HSE06 hybrid DFT run on o-hafnium oxide (Pca2_1), (Si_Hf + O_i) complex, charge +1, spin 1/2, about C1 symmetry, nucleus: Si with 6 O at 1.72 to 1.89 Å, part of the defect, 1.81 Å from the atom with the most spin (remark: the electron may be partly the host's own; the isotropic part lacks core polarization) finished: isotropic hyperfine interaction with the ²⁹Si nucleus = 15.9 MHz, anisotropic part b of the silicon-29 hyperfine interaction (where A∥ = a + 2b) = -0.81 MHz
rev-vdW-DF2//r²SCAN+rVV10 run on Ge(100)-(2×1), with one H on each dimer atom, etch step (*Ge)2GeI2 + I(g) → (*Ge)GeI3 + *Ge• (I• breaking the Ge-Ge back bond; once the site has reacted with 1 HI), 1.28 nm² cell (remark: r2SCAN+rVV10 missed its lab check on barriers; a structure isn't fully relaxed; its electronic state is in doubt; semilocal DFT tends to lower or remove radicals' barriers; the saddle may be that of another motion) finished: ETS − E_intermediate = 0.15 eV, reverse activation energy from an intermediate = 0.33 eV, overall barrier (largest rise from any state to a later one) = 0.15 eV
r2SCAN meta-GGA run on Ga-site vacancy with 2 H atoms added, near the interface of Al2SiO5 on (0001) GaN, 3.5 Å into the GaN from its (0001) gallium-face interface with Al2SiO5 (interface 1) (remark: one site in one model; this method missed its lab check) finished: N-H bond length, charge state -1 = 1.026 Å, nitrogen–hydrogen harmonic stretching wavenumber, charge state -1 = 3342 cm⁻¹, anharmonic N-H stretch wavenumber, charge state -1 = 3170 cm⁻¹, harmonic ν̃(N–D) for defect charge -1 = 2442 cm⁻¹, anharmonic ν(N-D), q = -1 = 2350 cm⁻¹
HISS + one-dimensional multiphonon theory with HSE06 coupling run on α-Al2O3 (R-3c), Bi atom occupying an Al lattice site, total magnetization (μB): 1 for q = -1, 0 for q = -2 (remark: such values missed their lab check badly, and real capture can be far faster) finished: σn (direct multiphonon, 300 K, q = -1) = 1.4e-17 cm²
r2SCAN meta-GGA run on ZnO (zinc oxide), (Ag_Zn + V_Zn) complex, M_tot = 1 μ_B at q = -2, M_tot = 0 μ_B at q = -3 (remark: the pair isn't bound at some charges; one charge would lose its carrier to a band; such values missed their lab check) finished: emission FWHM at 0 K for hole capture in charge state -3 = 0.31 eV
RPBE//rev-vdW-DF2 run on Si3H8(ads) → SiH3SiH2SiH2(ads) + H(ads) on Si-terminated IrSi(011), axes b < a < c, at an F precoverage of 5.1 nm⁻², 1.57 nm² surface supercell (remark: an adsorbed state may be short-lived; it may split as it lands; the reactant is unbound in this method, so this means little) finished: barrier height from the adsorbed reactant to the transition state = 0.15 eV
LAK on r²SCAN geometries run on indium zinc oxide (amorphous, 1 In per 5 Zn), Zn atom (bonded to 4 O; 3.60 Å from the defect) at an O vacancy holding one H (charge -1; as H on metal; the missing O was bonded to 2 In and 1 Zn; nearest metals In at 1.7 Å, Zn at 1.8 Å, In at 2.6 Å, Zn at 2.8 Å and In at 3.0 Å) (remark: such values missed their lab check; a learned potential made the glass; it may ionize in a larger cell; metals trap two of the electrons, and in HSE06 such forms are almost never as stable as charge +1) finished: ⁶⁷Zn quadrupolar coupling constant C_Q = 17.3 MHz
BEEF-vdW on rev-vdW-DF2 geometries run on bare β-Mo2N(001), ordered monolayer of the amine C6H7N (R-NH2 → RNH2*, R = phenyl), 3.69 molecules per nm², 2 per cell (remark: not checked against measurements; r2SCAN+rVV10's magnetism here may be an artefact) finished: substrate work function before coating = 4.06 eV
r2SCAN meta-GGA run on hexagonal La2O3 (P-3m1), Al on La's site next to interstitial H, charge -1 finished: Bader partial charge q on one oxygen atom lying 0.7 Å from the defect center = -1.52 e, Bader partial charge q on one lanthanum atom lying 2.0 Å from the defect center = 2.06 e, ⟨q_Bader⟩ over 2 La atoms at 2.5 Å from the defect centre = 2.08 e, Bader partial charge q on one oxygen atom lying 2.6 Å from the defect center = -1.49 e, Bader partial charge q on one oxygen atom lying 2.7 Å from the defect center = -1.36 e, Bader partial charge q on one oxygen atom lying 2.8 Å from the defect center = -1.36 e
HSE06-D3(BJ)//r²SCAN+rVV10 run on bare monoclinic-phase ZrO2(-111), reaction Zr(NMe2)4 → Zr(NMe2)3* + NMe2* (dissociative adsorption), 1.33 nm² surface cell (remark: r2SCAN+rVV10 missed its lab check on barriers; a higher saddle may lie on the way; a lower path may exist; other bonds change too; the saddle covers only a later part of the step; the saddle covers only part of the step) finished: barrier ΔE‡ to the back reaction = 0.38 eV
rev-vdW-DF2 run on NH2/NH-terminated β-Si3N4(0001) (6.0 NH2 nm⁻², 6.0 NH nm⁻²), band of the symmetric C-H stretch of CH3 bonded to C (one mode per cell) at the reacting site after the step N-Hf(NH2)(NEtMe)2* + NH3 → N-Hf(NH2)2(NEtMe)* + HNEtMe (earlier: Hf(NEtMe)4 binds at N-H and loses NEtMe as HNEtMe, then NH3 replaces the grafted group's NEtMe with NH2, releasing HNEtMe), 1.5 nm² supercell (remark: not checked against measurements; the product may have lower forms) finished: IR band intensity per simulation cell (electric field along the surface normal) = 0.2 km/mol
HSE06 hybrid DFT run on HfO2/SiO2 on strained Si0.5Ge0.5(001) lattice-matched in plane to Si, O atom (bonded to 2 Si at 1.62 to 1.64 Å with an angle of 150°; 2.0 Å from the defect's centre; at the Si0.5Ge0.5/SiO2 interface at the channel's lower face) at a Si dangling bond (backed by one Ge, one O and one Si) with added F (charge 0; 0.2 Å into the amorphous SiO2 from the Si0.5Ge0.5/SiO2 interface at the channel's lower face) in a stack (remark: one small model of the interface; the alloy is an ordered stand-in) finished: q_O (IAO, ground state) = -0.90 e